Computed values

Q: What does r²SCAN give for Mg₂SbN₃ [No. 12]?
A: The average volume per atom is 10.7 Å^3/atom.

Q: What does r²SCAN give for the (1110) surface of TiNi₆Pt₄ZnAl₈ [No. 123]?
A: The r²SCAN adsorption energy E_ads of molecularly adsorbed CH₄ is -0.29 eV.